Computed values

Compound	Symmetry	System	Method	H height above the topmost atom of the film [Å]	Shortest H(ads)–Ta interatomic distance [Å]
TaN	P-6m2	isolated 1.3 nm thick (0001) slab, 9-atomic-layer slab, Ta termination on both surfaces, ordered H overlayer adsorbed on the upper one at a coverage of 6.7 atoms/nm²	r2SCAN meta-GGA	1.00	1.98